Relaxed structures from a DFT study of these cases:
- interstitial O in CaSi (Cmcm)
- interstitial O next to a vacancy of Ca in CaSi (Cmcm)
- off-center O on Si's site in CaSi (Cmcm)

They can include metastable forms and reference structures, such as a clean host or a free molecule. Learned potentials proposed many of the starting structures, and made any amorphous part.

A periodic cell (Ca96OSi95), relaxed in r2SCAN:
192
Lattice="18.1687 0 0 -9.0843 10.7048 -11.6969 -9.0843 10.7048 11.6969" pbc="T T T"
Si -6.84 11.437 -10.739
Si -2.267 11.439 -10.734
Si 2.298 11.436 -10.727
Si 6.8 11.383 -10.671
Si -6.825 9.973 -8.782
Si -2.277 9.973 -8.783
Si 2.274 9.975 -8.77
Ca -9.094 12.187 -8.771
Ca -4.552 12.181 -8.787
Ca 0.006 12.184 -8.783
Ca 4.552 12.187 -8.759
Si 6.811 9.998 -8.709
Ca -4.545 9.22 -6.83
Ca 0 9.239 -6.831
Ca 4.544 9.223 -6.806
Ca 9.084 9.218 -6.811
Si -6.818 11.437 -6.826
Si -2.274 11.442 -6.831
Si 2.274 11.446 -6.822
Si 6.816 11.45 -6.779
Ca -11.355 14.583 -6.811
Ca -6.819 14.568 -6.826
Ca -2.271 14.567 -6.834
Ca 2.274 14.575 -6.823
Si 4.537 4.611 -4.869
Si 9.094 4.608 -4.869
Si 13.646 4.6 -4.873
Si 0.019 4.7 -4.917
Ca -2.269 6.846 -4.881
Ca 6.816 6.827 -4.869
Ca 11.365 6.823 -4.87
Ca 2.285 6.85 -4.878
Si -6.811 9.964 -4.875
Si -2.274 9.975 -4.877
Si 2.27 9.979 -4.872
Si 6.816 9.972 -4.858
Ca -9.079 12.191 -4.865
Ca -4.544 12.183 -4.878
Ca -0.003 12.191 -4.876
Ca 4.541 12.197 -4.864
Si -9.082 15.325 -4.869
Si -4.545 15.307 -4.876
Si -0.001 15.321 -4.873
Si 4.537 15.33 -4.87
Ca 11.387 3.848 -2.924
Ca -2.181 3.928 -2.924
Ca 2.231 3.874 -2.924
Ca 6.816 3.863 -2.924
Si -4.537 6.078 -2.924
Si 0.023 6.138 -2.924
Si 4.542 6.082 -2.924
Si 9.091 6.078 -2.924
Ca -4.54 9.218 -2.924
Ca 0 9.236 -2.924
Ca 4.542 9.224 -2.924
Ca 9.089 9.215 -2.924
Si -6.81 11.434 -2.924
Si -2.274 11.442 -2.924
Si 2.269 11.449 -2.924
Si 6.816 11.436 -2.924
Ca -11.357 14.583 -2.924
Ca -6.813 14.571 -2.924
Ca -2.272 14.578 -2.924
Ca 2.267 14.582 -2.924
Si -13.635 16.802 -2.924
Si -9.079 16.796 -2.924
Si -4.541 16.775 -2.924
Si -0.011 16.797 -2.924
Ca -0.221 1.523 -1.139
Ca 4.529 1.477 -0.984
Ca 9.116 1.476 -0.983
Si 4.537 4.611 -0.979
Si 9.094 4.608 -0.979
Si 13.646 4.6 -0.975
Ca -2.269 6.846 -0.968
Ca 6.816 6.827 -0.979
Ca 11.365 6.823 -0.978
Ca 2.285 6.85 -0.971
Si -6.811 9.964 -0.974
Si -2.274 9.975 -0.971
Si 2.27 9.979 -0.976
Si 6.816 9.972 -0.99
Ca -9.079 12.191 -0.984
Ca -4.544 12.183 -0.971
Ca -0.003 12.191 -0.972
Ca 4.541 12.197 -0.985
Si -9.082 15.325 -0.979
Si -4.545 15.307 -0.973
Si -0.001 15.321 -0.975
Si 4.537 15.33 -0.978
Ca -11.358 17.545 -0.979
Ca -6.799 17.536 -0.976
Ca 2.253 17.549 -0.977
Ca 13.726 1.436 -0.949
Si 0.019 4.7 -0.931
Ca -2.277 17.526 -0.931
Si -2.324 20.552 -0.827
Si 6.816 11.45 0.93
Ca -2.253 3.884 0.994
Ca 2.248 3.861 0.961
Ca 6.815 3.862 0.966
Ca 11.373 3.858 0.969
Si -4.532 6.08 0.976
Si 0.01 6.142 1.005
Si 4.542 6.079 0.973
Si 9.09 6.079 0.969
Ca -4.545 9.22 0.981
Ca 0 9.239 0.983
Ca 4.544 9.223 0.958
Ca 9.084 9.218 0.963
Si -6.818 11.437 0.978
Si -2.274 11.442 0.983
Si 2.274 11.446 0.973
Ca -11.355 14.583 0.963
Ca -6.819 14.568 0.978
Ca -2.271 14.567 0.986
Ca 2.274 14.575 0.974
Si -13.63 16.799 0.972
Si -9.08 16.796 0.965
Si -4.548 16.753 0.994
Si 0.004 16.766 0.992
Ca -13.64 19.931 0.965
Ca -9.077 19.933 0.964
Ca -4.535 19.895 1.01
Ca -0.037 19.927 0.971
Si 0.002 4.637 2.929
Si 4.535 4.591 2.906
Si 9.092 4.599 2.91
Si 13.631 4.62 2.931
Ca -2.273 6.847 2.937
Ca 2.281 6.837 2.929
Ca 6.815 6.828 2.929
Ca 11.354 6.831 2.92
Si -6.825 9.973 2.933
Si -2.277 9.973 2.935
Si 2.274 9.975 2.922
Si 6.811 9.998 2.86
Ca -9.094 12.187 2.922
Ca -4.552 12.181 2.939
Ca 0.006 12.184 2.934
Ca 4.552 12.187 2.91
Si -9.083 15.341 2.92
Si -4.549 15.296 2.942
Si 0.008 15.304 2.939
Si 4.546 15.325 2.918
Ca -6.803 17.542 2.92
Ca -2.27 17.533 2.919
Ca 2.269 17.536 2.929
Ca -11.358 17.552 2.911
Ca 4.549 9.19 4.839
Si 6.8 11.383 4.822
Si -9.074 16.847 4.844
Si 4.536 6.048 4.854
Si -4.546 6.094 4.877
Si 0.004 6.091 4.883
Si 9.088 6.062 4.857
Ca -4.556 9.226 4.884
Ca 0.007 9.228 4.885
Ca 9.047 9.222 4.877
Si -6.84 11.437 4.89
Si -2.267 11.439 4.885
Si 2.298 11.436 4.879
Ca -11.338 14.589 4.855
Ca -6.837 14.566 4.887
Ca -2.27 14.567 4.883
Ca 2.289 14.563 4.88
Si -13.616 16.785 4.873
Si -4.542 16.783 4.875
Si 0.006 16.783 4.879
Si 6.76 9.847 6.675
Ca -2.273 6.84 6.828
Ca 2.285 6.831 6.825
Ca 6.807 6.821 6.78
Ca 11.338 6.844 6.826
Si -6.852 9.968 6.83
Si -2.279 9.969 6.829
Si 2.281 9.958 6.824
Ca 4.641 12.14 6.797
Ca -4.556 12.182 6.832
Ca 0.031 12.18 6.831
Ca -9.305 12.228 6.987
Ca -4.562 9.229 8.773
Ca 0.02 9.222 8.773
Ca 4.637 9.203 8.773
Ca 8.927 9.261 8.773
Si -6.817 11.426 8.773
Si -2.251 11.44 8.773
Si 2.385 11.434 8.773
O -10.385 12.717 8.773
Si -6.852 9.968 10.715
Si -2.279 9.969 10.716
Si 2.281 9.958 10.721

A periodic cell (Ca95OSi96), relaxed in r2SCAN:
192
Lattice="18.1687 0 0 -9.0843 10.7048 -11.6969 -9.0843 10.7048 11.6969" pbc="T T T"
Si -6.826 11.449 -10.729
Si -2.273 11.433 -10.724
Si 2.282 11.447 -10.733
Si 6.814 11.426 -10.736
Si -6.817 9.976 -8.779
Si -2.268 9.972 -8.775
Si 2.277 9.979 -8.781
Si 6.814 9.983 -8.775
Ca -9.085 12.193 -8.781
Ca -4.547 12.186 -8.775
Ca 0.007 12.188 -8.781
Ca 4.547 12.195 -8.786
Ca -4.533 9.221 -6.825
Ca 0.004 9.222 -6.824
Ca 4.546 9.23 -6.83
Ca 9.082 9.229 -6.829
Si -6.811 11.437 -6.822
Si -2.262 11.45 -6.832
Si 2.276 11.447 -6.83
Si 6.815 11.453 -6.827
Ca -11.356 14.582 -6.833
Ca -6.816 14.571 -6.825
Ca -2.272 14.572 -6.825
Ca 2.274 14.576 -6.826
Si 0.052 4.642 -4.878
Si 4.553 4.625 -4.878
Si 9.047 4.612 -4.881
Si 13.589 4.594 -4.89
Ca 2.302 6.844 -4.877
Ca 6.809 6.84 -4.879
Ca 11.292 6.836 -4.887
Si -6.804 9.958 -4.875
Si -2.252 9.982 -4.898
Si 2.279 9.979 -4.879
Si 6.816 9.979 -4.878
Ca -9.081 12.188 -4.873
Ca -4.538 12.173 -4.87
Ca 0.01 12.188 -4.876
Ca 4.546 12.195 -4.875
Si -9.086 15.322 -4.875
Si -4.545 15.312 -4.873
Si 0.003 15.317 -4.874
Si 4.544 15.326 -4.877
Ca -2.262 6.736 -4.764
Ca 11.273 3.849 -2.924
Ca 2.299 3.882 -2.924
Ca 6.806 3.863 -2.924
Si -4.724 5.984 -2.924
Si 0.127 6.076 -2.924
Si 4.566 6.086 -2.924
Si 9.032 6.077 -2.924
O -3.478 7.144 -2.924
Ca -4.486 9.164 -2.924
Ca 0.017 9.222 -2.924
Ca 4.549 9.231 -2.924
Ca 9.081 9.224 -2.924
Si -6.812 11.425 -2.924
Si -2.257 11.431 -2.924
Si 2.279 11.446 -2.924
Si 6.816 11.447 -2.924
Ca -11.355 14.578 -2.924
Ca -6.815 14.567 -2.924
Ca -2.27 14.565 -2.924
Ca 2.276 14.577 -2.924
Si -13.626 16.796 -2.924
Si -9.085 16.793 -2.924
Si -4.544 16.78 -2.924
Si 0.001 16.785 -2.924
Ca -2.262 6.736 -1.084
Ca -0.058 1.522 -1.023
Ca 4.538 1.482 -0.974
Ca 9.077 1.476 -0.972
Ca 13.684 1.514 -1.025
Si 0.052 4.642 -0.97
Si 4.553 4.625 -0.971
Si 9.047 4.612 -0.967
Si 13.589 4.594 -0.958
Ca 2.302 6.844 -0.972
Ca 6.809 6.84 -0.969
Ca 11.292 6.836 -0.961
Si -6.804 9.958 -0.973
Si -2.252 9.982 -0.951
Si 2.279 9.979 -0.97
Si 6.816 9.979 -0.971
Ca -9.081 12.188 -0.975
Ca -4.538 12.173 -0.978
Ca 0.01 12.188 -0.972
Ca 4.546 12.195 -0.973
Si -9.086 15.322 -0.973
Si -4.545 15.312 -0.976
Si 0.003 15.317 -0.975
Si 4.544 15.326 -0.972
Ca -11.356 17.542 -0.972
Ca -6.813 17.537 -0.974
Ca -2.271 17.521 -0.969
Ca 2.27 17.541 -0.974
Ca -2.272 3.88 0.922
Ca 2.274 3.869 0.969
Ca 6.805 3.865 0.982
Ca 11.353 3.867 0.962
Si -4.572 6.106 0.963
Si 0.028 6.099 0.971
Si 4.547 6.088 0.982
Si 9.063 6.084 0.985
Ca -4.533 9.221 0.977
Ca 0.004 9.222 0.975
Ca 4.546 9.23 0.981
Ca 9.082 9.229 0.981
Si -6.811 11.437 0.974
Si -2.262 11.45 0.984
Si 2.276 11.447 0.982
Si 6.815 11.453 0.978
Ca -11.356 14.582 0.984
Ca -6.816 14.571 0.977
Ca -2.272 14.572 0.976
Ca 2.274 14.576 0.978
Si -13.627 16.796 0.981
Si -9.086 16.793 0.979
Si -4.545 16.785 0.973
Si 0 16.787 0.977
Ca -13.633 19.93 0.972
Ca -9.08 19.929 0.971
Ca -4.544 19.928 0.971
Ca 0.002 19.927 0.973
Si -0.001 4.627 2.913
Si 4.539 4.612 2.925
Si 9.083 4.61 2.925
Si 13.624 4.637 2.909
Ca -2.272 6.838 2.901
Ca 2.279 6.843 2.934
Ca 6.809 6.835 2.933
Ca 11.345 6.842 2.929
Si -6.817 9.976 2.931
Si -2.268 9.972 2.926
Si 2.277 9.979 2.933
Si 6.814 9.983 2.927
Ca -9.085 12.193 2.933
Ca -4.547 12.186 2.926
Ca 0.007 12.188 2.932
Ca 4.547 12.195 2.938
Si -9.085 15.332 2.936
Si -4.546 15.317 2.923
Si -0.001 15.315 2.923
Si 4.54 15.342 2.94
Ca -11.356 17.543 2.947
Ca -6.805 17.547 2.915
Ca -2.276 17.54 2.916
Ca 2.26 17.547 2.919
Si -4.543 6.091 4.867
Si -0.001 6.088 4.87
Si 4.539 6.08 4.875
Si 9.085 6.082 4.872
Ca -4.549 9.225 4.876
Ca 0.004 9.224 4.878
Ca 4.54 9.223 4.878
Ca 9.087 9.223 4.876
Si -6.826 11.449 4.881
Si -2.273 11.433 4.876
Si 2.282 11.447 4.885
Si 6.814 11.426 4.888
Ca -11.356 14.585 4.926
Ca -6.811 14.573 4.879
Ca -2.279 14.57 4.867
Ca 2.269 14.572 4.886
Si -13.657 16.811 4.885
Si -9.057 16.804 4.877
Si -4.538 16.793 4.866
Si -0.021 16.788 4.864
Ca -2.271 6.837 6.821
Ca 2.272 6.832 6.822
Ca 6.813 6.816 6.818
Ca 11.354 6.836 6.822
Si 6.815 9.909 6.804
Si -6.824 9.98 6.825
Si -2.274 9.963 6.825
Si 2.278 9.976 6.826
Ca -4.546 12.186 6.823
Ca -0.008 12.18 6.82
Ca -9.143 12.227 6.871
Ca 4.6 12.219 6.873
Ca -4.552 9.226 8.773
Ca 0.004 9.222 8.773
Ca 4.538 9.211 8.773
Ca 9.089 9.214 8.773
Si 6.813 11.325 8.773
Si -2.275 11.434 8.773
Si 2.282 11.446 8.773
Si -6.83 11.451 8.773
Si 6.815 9.909 10.741
Si -6.824 9.98 10.721
Si -2.274 9.963 10.72
Si 2.278 9.976 10.72
